Compound; Space group; Method; c-axis Drude plasma frequency [eV]; Mean ρ0 × λ over crystal directions [10⁻¹⁶ Ω m²]; ab-plane ρ × λ [10⁻¹⁶ Ω m²]; out-of-plane (c-axis) ρλ product [10⁻¹⁶ Ω m²]; ΔE_mix vs. Pm-3m MgAg and Pm-3m LiAg [meV per atom]; Poisson's ratio (Hill)
LiMg2Ag3; P-3m1; DFT-PBE; 7.765; 9.393; 9.274; 9.641; -2.089; 0.352